Computed values

With DFT (PBEsol), we obtain for CGeV2 (11-20) (space group R3m, no. 160) (4.4 Å thick film) a surface energy γ of 2.75 J m-2.
Calculations on double perovskite Ca2O6SbSc (010) (8.5 Å thick film) with r²SCAN+D3(BJ)-ATM yield a surface energy γ of 1.69 J m-2.
With r²SCAN+rVV10+SOC, we obtain for BaCaF2 (10-10) (space group R-3m, no. 166) (11.3 Å thick film) a surface energy γ of 0.63 J m-2.
Calculations on the (110) surface of Sc3Pd2Cu (space group P4/mmm) (4.6 Å film) with r²SCAN+D3(BJ) yield a surface energy γ of 1.59 J m-2.
With DFT (PBEsol), we obtain for CoIr (10-10) (space group P-3m1, no. 164) (4.6 Å thick film) a surface energy γ of 2.66 J m-2.
With DFT (PBEsol), we obtain for AlC2Cr4In (11-20) (space group P-6m2, no. 187) (4.3 Å thick film) a surface energy γ of 2.52 J m-2.
Calculations on AsMgRu (10-10) (space group P-62m, no. 189) (5.8 Å thick film) with HSE12 (remark: doubtful: it includes the strain energy of another functional's geometry) yield a surface energy γ of 1.62 J m-2.
With PET-OMat-S (machine-learned potential), we obtain for Cs2I6Ta (111) (space group Fm-3m, no. 225) (19.7 Å thick film) a surface energy γ of 0.03 J m-2.
Calculations on CuLaNiSi2 (100) (space group I-4m2, no. 119) (4.1 Å thick film) with r²SCAN+SOC yield a surface energy γ of 1.49 J m-2.
Calculations on D03 Mg3Pr (110) (5.2 Å thick film) with MACE-MPA-0 (machine-learned potential) yield a surface energy γ of 0.70 J m-2.
With HSE06 hybrid DFT, we obtain for ReSeTe (110) (space group F-43m, no. 216) (9.0 Å thick film) (remark: doubtful: it includes the strain energy of another functional's geometry) a surface energy γ of 1.19 J m-2.
With DFT-LDA, we obtain for Ag2CuSe4Sn (100) (space group I-42m, no. 121) (8.5 Å thick film) (remark: doubtful: it includes the strain energy of another functional's geometry) a surface energy γ of 0.69 J m-2.
Calculations on GeNiO3 (0001) (space group R-3, no. 148) (4.5 Å thick film) with r2SCAN meta-GGA yield a surface energy γ of 0.95 J m-2.
Calculations on the (110) surface of ZrRuRhGa (space group F-43m) (8.8 Å film) with r²SCAN+SOC (remark: doubtful: it includes the strain energy of another functional's geometry) yield a surface energy γ of 2.11 J m-2.
With r²SCAN+D3(BJ), we obtain for As5PSc6 (010) (space group C2/m, no. 12) (5.7 Å thick film) a surface energy γ of 1.77 J m-2.
Calculations on Hg3Te5Zn2 (100) (space group C2, no. 5) (10.0 Å thick film) with vdW-DF3-opt2 (remark: doubtful: it includes the strain energy of another functional's geometry) yield a surface energy γ of 0.49 J m-2.
With DFT (PBEsol), we obtain for AuCu3In (001) (space group Imma, no. 74) (12.7 Å thick film) a surface energy γ of 1.34 J m-2.
Calculations on the (10-10) surface of Y3CBi (space group P63/mmc) (5.8 Å film) with r2SCAN meta-GGA yield a surface energy γ of 0.56 J m-2.
Calculations on Ag4MgPd5 (101) (space group P4/mmm, no. 123) (9.3 Å thick film) with HISS (remark: doubtful: it includes the strain energy of another functional's geometry) yield a surface energy γ of 1.28 J m-2.
Calculations on the (101) surface of CaSc2In3 (space group P4/mmm) (13.6 Å film) with DFT (PBEsol) yield a surface energy γ of 1.09 J m-2.
With DFT (PBEsol), we obtain for the (010) surface of IrPTe (space group Pmn21) (19.6 Å film) a surface energy γ of 1.43 J m-2.
With DFT (PBEsol), we obtain for Sn2SrTe3 (110) (space group Pmc21, no. 26) (12.1 Å thick film) a surface energy γ of 0.37 J m-2.
With MS-PBEl, we obtain for Al3As3GaSb (11-20) (space group P3m1, no. 156) (10.2 Å thick film) (remark: doubtful: it includes the strain energy of another functional's geometry) a surface energy γ of 0.53 J m-2.
With DFT (PBEsol), we obtain for orthorhombic O3SnSr (001) (space group Pnma, no. 62) (5.7 Å thick film) a surface energy γ of 1.09 J m-2.